With DFT-r2SCAN, we obtain for an O atom (bonded to 2 In and 2 Zn at 2.03 to 2.15 Å) in amorphous InGaZnO4 cooled from the melt at 270 K/ps (melt-quench model no. 2, without defects) (remark: such values missed their lab check; a learned potential made the glass) a quadrupole coupling C_Q of ¹⁷O of 4.29 MHz and a field-gradient asymmetry η of 0.31. With LAK on r2SCAN geometries, we obtain for an O atom (bonded to 2 Ga and 1 Zn at 1.86 to 1.92 Å) in amorphous 1:1:2 indium-gallium-zinc oxide (melt-quench model no. 4, without defects) (remark: such values missed their lab check; a learned potential made the glass) a quadrupole coupling C_Q of ¹⁷O of 3.30 MHz. Calculations on an O atom (bonded to 2 In, 1 Ga and 1 Zn; 3.43 Å from the defect) at interstitial H (charge +1; as a hydroxyl; nearest metals Ga at 2.4 Å, In at 2.5 Å, Zn at 2.8 Å, Ga at 2.9 Å and In at 3.4 Å) in amorphous 2:2:1 indium-gallium-zinc oxide with HSE06 on r2SCAN geometries (remark: such values missed their lab check; a learned potential made the glass) yield a quadrupole coupling C_Q of ¹⁷O of 3.16 MHz. With LAK on r2SCAN geometries, we obtain for an O atom (bonded to 3 In and 1 Zn; 2.73 Å from the defect) at an O vacancy holding one H (charge +1; as H on metal; the missing O was bonded to 3 In and 1 Zn; nearest metals Zn at 1.8 Å, In at 2.1 Å, In at 2.3 Å, In at 2.6 Å and In at 3.4 Å) in a-InZnO (In:Zn = 2:1) (remark: such values missed their lab check; a learned potential made the glass) a quadrupole coupling C_Q of ¹⁷O of -1.49 MHz.